Calculated properties

| crystal | space group | case | theory | remark | result | experiment |
|---|---|---|---|---|---|---|
| LaTaC2 | R-3m | - | DFT (PBEsol) | - | V/N 14.2 Å³/atom | - |
| Sr2CrNbO6 | C2/m | +1% uniaxial strain along [010] | PBEsol+DMFT | not the ground state | largest paramagnetic-state d-shell local moment at long times 2.880 μ_B; largest instantaneous d-shell moment m_inst 3.040 μ_B | - |
| PtO | P42/mmc | - | r2SCAN meta-GGA | doubtful: two programs disagree under PBEsol | unit-cell parameter c 5.295 Å | a = 3.04, c = 5.33 Å (B17 type) |
| L12 CrNi3 | Pm-3m | +2% uniaxial strain along [001] | DFT (PBEsol) | - | V/N 10.8 Å³/atom | - |